Computed values

Calculations on RbMnTe2 (I-4m2) (+3% biaxial strain in the (001) plane) with PET-OMat-S (machine-learned potential) yield a strain energy of 3.247 meV per atom and an average in-plane stress (tensile positive) of 0.511 GPa.
Calculations on SnSi5Ge6 (C2) (under biaxial strain of -2% in the (010) plane) with GGA-PBE yield a direction-averaged hole mass m_h (harmonic mean) of 0.117 m0, a strain energy of 7.824 meV per atom and an average in-plane stress (tensile positive) of -2.766 GPa.